DFT results

CdPb<sub>3</sub>S<sub>3</sub>Se in R3m, no. 160, on the lattice of CdHg3S3Se by r²SCAN (remark: doubtful: a control may not isolate what it is meant to, or may not be quite as described; without LO-TO splitting) => top zone-centre optical mode 316 1/cm
AlAg<sub>2</sub> in I4/mmm, no. 139 by EAM (force field) (remark: doubtful: it relaxed to a cell whose proportions differ from the given one's by over 8%; without LO-TO splitting) => top zone-centre optical mode 232 1/cm
InAl<sub>4</sub>P<sub>4</sub>Sb in R3m, no. 160, +3% uniaxial strain along [11-20], other dimensions held by r²SCAN (remark: without LO-TO splitting) => top zone-centre optical mode 455 1/cm
ZnMoF<sub>6</sub> in R-3, no. 148 by PBEsol (remark: without LO-TO splitting) => top zone-centre optical mode 634 1/cm